DFT results

## Sr₂CaPd₃As₄ (No. 115)
r2SCAN results
unscreened intraband plasma energy: 3.25 eV
minimum unscreened plasma energy over polarizations: 1.62 eV
lowest plasmon frequency: 12.49 eV
plasmonic FOM (−Re ε/Im ε) at 633 nm: 0.15
solar-weighted absorptance of an optically thick sample: 50 %
luminous transmittance T_lum for a 10 nm thin film: 57 %

## Sr2Ni2In (Immm)
r2SCAN results
absorptive part of the interband relative permittivity at 0.5 eV: 54
absorptive part of the interband relative permittivity at 0.75 eV: 26
absorptive part of the interband relative permittivity at 1 eV: 26
absorptive part of the interband relative permittivity at 1.25 eV: 26
absorptive part of the interband relative permittivity at 1.5 eV: 19
absorptive part of the interband relative permittivity at 2 eV: 14

## YTaN₂ (No. 194)
HSE06 results
calculated E_gap with SO coupling: 0.00 eV

## Zr2Cu3Zn (P63/mmc)
r2SCAN results
resistivity–mean free path product along the worst axis: 13.3 ×10⁻¹⁶ Ω m²
transport spin polarisation: -16 %

## RaMoO3 (P4/mmm)
r²SCAN+U results
Fermi-level DOS including spin-orbit effects: 0.15 per eV per atom

## SrLa3Mn4O12 (Im-3m)
r²SCAN+U results
magnetic moment on the manganese atom: 3.28 μ_B

## ordered Cs₀.₅Rb₀.₅TlBr₄ (No. 82)
r²SCAN+rVV10 results
energy separation between the two highest valence bands: 0.00 eV

## Ti₃NbSe₈ (No. 166)
r²SCAN+rVV10 results
average QTAIM atomic volume of Ti: 9.6 Å³
average QTAIM atomic volume of Nb: 13.2 Å³
average QTAIM atomic volume of Se: 28.7 Å³